DFT results

Task: estimate the DFT-r2SCAN result for hexagonal PrVGe3 (P6_3/mmc).
Answer: imaginary part of the interband dielectric function at 0.5 eV 15, imaginary part of the interband dielectric function at 0.75 eV 8.4, imaginary part of the interband dielectric function at 1 eV 18, imaginary part of the interband dielectric function at 1.25 eV 31, imaginary part of the interband dielectric function at 1.5 eV 26 and imaginary part of the interband dielectric function at 2 eV 32

Q: What does DFT-r2SCAN give for tetragonal Cu2AuAl (I4/mmm)?
A: The Bader volume averaged over Cu sites is 12.7 Å3, the Bader volume averaged over Au sites is 22.0 Å3 and the Bader volume averaged over Al sites is 7.0 Å3.